Simulation summary

At the r2SCAN+rVV10 level, BeSr3LiAs3 (P21/m) shows an average volume per atom of 24.9 A^3/atom.